First-principles data

- VTeS (P2/m), moments aligned ferromagnetically: r²SCAN+D3(BJ) near-Fermi-level density of states (DOS, window half-width ≈ 0.4 eV) 0.522 states/eV per atom, spin polarization ratio near the Fermi energy 67.34 %, maximum local spin moment 1.427 μB
- EuPtAl2 (R-3m): DFT-PBEsol near-Fermi-level density of states (DOS, window half-width ≈ 0.2 eV) 1.073 states/eV per atom, ⟨v_F⟩ 2.735 10⁵ m/s, spin polarization ratio near the Fermi energy 44.83 %, shear modulus (VRH average) 43.47 GPa, Hill-averaged Young's modulus 108.0 GPa, maximum local spin moment 6.844 μB
- Mn2AlAu (P4/mmm): PET-OMat-S (machine-learned potential) volume per atom 14.6 Å³/atom
- C7H5I2NO2 (P-1): r²SCAN+D3(BJ) volume per atom 13.3 Å³/atom
- Ti4VIn3 (I4/mmm), +1% uniaxial strain along [100]: PET-OMAD-S (machine-learned potential) σ (uniaxial, tension positive) 0.089 GPa
- MnFeCo6 (Cmmm): DFT-PBEsol (remark: doubtful) longitudinal wave speed c_L in a polycrystal 6.205 km s⁻¹, transverse wave speed c_T in a polycrystalline solid 3.655 km s⁻¹, Θ_D (elastic) 553.4 K
- Au2CuSn (P4/mmm): OFR2 formation energy per atom 0.03 eV/atom
- Y3TiSn2N2 (P3m1): DFT-r2SCAN elastic modulus C33 216.4 GPa, elastic modulus C44 67.36 GPa, ν_H 0.252, longitudinal wave speed c_L in a polycrystal 5.518 km s⁻¹, transverse wave speed c_T in a polycrystalline solid 3.176 km s⁻¹, Θ_D (elastic) 393.4 K
- Mg4WTe3O16 (C2), under biaxial strain of -1% in the (001) plane: DFT-r2SCAN (remark: doubtful) hole conductivity effective mass (directional harmonic mean) 6.915 m_e
- Ni2In3 (P-3m1), [0001] axis strained uniaxially by -2.4%: SG4 near-Fermi-level density of states (DOS, window half-width ≈ 0.2 eV) 0.350 states/eV per atom, σ (uniaxial, tension positive) -4.554 GPa
- CoNi5 (C2/m): WC theoretical energy band gap 0.00 eV
- BiSnPS6 (R3), under biaxial strain of +3% in the (0001) plane: r²SCAN+D3(BJ) volume per atom 22.4 Å³/atom